Simulation summary

1. tetragonal silicon disulfide, Ge atom occupying a Si lattice site, substituted fraction x = 1/16: HSE06 theoretical largest spacing between adjacent energy levels near the Fermi level 4.121 eV, theoretical occupied-unoccupied gap 4.121 eV
2. KTlCu2Cl4 (potassium thallium copper chloride) [No. 23], (010) facet, 11.0 Å thick layer: r2SCAN mean nearest-neighbour distance 2.380 Å, film thickness (nucleus to nucleus) 10.41 Å, minimum distance between any two atoms 2.112 Å
3. Cs2ScCl5 [P4/mmm], Hf substituting for Sc, 1 in 4: PBEsol+SOC total magnetic moment per cell 0.991 Bohr magnetons, maximum site-projected spin moment 0.355 Bohr magnetons, magnitude of the largest atomic orbital magnetic moment 0.296 Bohr magnetons
4. K4AgAu3C8 (potassium silver gold carbide) [No. 69]: rMS-RPBEl theoretical band gap 2.4 eV